{"formula": "LaCo₄Ni₅Zn₄", "sg": "I4/mcm", "xc": "r²SCAN", "theoretical density [g cm⁻³]": 8.36, "cohesive energy per atom [eV/atom]": 3.86, "DOS(EF) [per eV per atom]": 0.652}